Simulation summary

[r²SCAN+rVV10] Zr7N8 in Fm-3m: net magnetization = 0.0 μB/atom
[r²SCAN] NaMgH3 in Pnma: net magnetization = 0.0 μB/atom